First-principles data

TiCrGe [I4/mmm] by r²SCAN → net magnetic moment 0.00 μB/atom
U<sub>2</sub>Fe<sub>3</sub>Si<sub>5</sub> [Ibam] by r²SCAN → net magnetic moment 0.00 μB/atom
Hf<sub>4</sub>CoC<sub>2</sub> [Cmcm] by r²SCAN → net magnetic moment 0.00 μB/atom
TiCr<sub>2</sub>AlC<sub>2</sub> (chromium titanium aluminum carbide) [P6<sub>3</sub>/mmc] by r²SCAN → net magnetic moment 0.00 μB/atom
C6H16Cl4MnN2 [P21/m] by r2SCAN+rVV10 → net magnetic moment 0.00 μB/atom
MnGe<sub>2</sub> [C2/m] by r²SCAN → net magnetic moment 0.00 μB/atom
Zr<sub>2</sub>Co [Immm] by r²SCAN → net magnetic moment 0.00 μB/atom
Sc<sub>2</sub>MnZn<sub>16</sub> [R3m] by r²SCAN → net magnetic moment 0.00 μB/atom
MnSO<sub>4</sub> (manganese sulfate) [Pmn2<sub>1</sub>] by r2SCAN+U → net magnetic moment 0.00 μB/atom
Zn<sub>4</sub>FeSe<sub>5</sub> [R3m] by r²SCAN → net magnetic moment 0.00 μB/atom
Mg<sub>2</sub>FeO<sub>3</sub> [Cm] by r2SCAN+U → net magnetic moment 0.00 μB/atom
Ra<sub>2</sub>NiPaO<sub>6</sub> [Fm-3m] by r2SCAN+U → net magnetic moment 0.10 μB/atom
CoPt9Zn2 [P4/mmm] by r²SCAN → net magnetic moment 0.00 μB/atom
Co<sub>3</sub>Ge<sub>2</sub> [Cmcm] by r²SCAN → net magnetic moment 0.27 μB/atom
Mo<sub>4</sub>MnSi<sub>3</sub> [I4/mcm] by r²SCAN → net magnetic moment 0.00 μB/atom
InCr(BO<sub>3</sub>)<sub>2</sub> [R-3] by r2SCAN+U → net magnetic moment 0.30 μB/atom